First-principles data

## tetragonal Zr$_2$TiKO$_6$ [No. 123]
MACE-MPA-0 (machine-learned potential) results
ΔE$_f$: -2.67 eV atom⁻¹

## orthorhombic Ta$_2$LiNaSe$_6$ [No. 65]
MACE-MPA-0 (machine-learned potential) results
ΔE$_f$: -0.66 eV atom⁻¹

## monoclinic HgMg$_5$ [No. 10]
LAK results
remark: doubtful: it includes the strain energy of another functional's geometry
ΔE$_f$: 0.04 eV atom⁻¹

## 1T-SnS$_2$
PET-OMAD-S+D3(BJ) (machine-learned potential) results
ΔE$_f$: -0.60 eV atom⁻¹
measured: formation enthalpy -40 kcal/mol (berndtite)